| Formula | Symmetry | Method | Remark | Conduction-band effective mass [m_e] |
|---|---|---|---|---|
| MgCdZn₂Te₄ | P3m1 | WC | - | 0.09 |
| Sc₂AlN₃ | P-3m1 | DFT-PBEsol | doubtful: the gap is so narrow that the bands may be inverted | 0.29 |